Simulation summary

Mg₃Zr₂ intermetallic (space group R3̄m, no. 166) / r²SCAN (remark: without LO-TO splitting) / maximum zone-center phonon frequency (no LO-TO splitting) 253 cm-1
scandium gallium nitride Sc₃GaN₄ (space group Pmmm, no. 47) / PET-OMAD-S (machine-learned potential) (remark: without LO-TO splitting) / maximum zone-center phonon frequency (no LO-TO splitting) 662 cm-1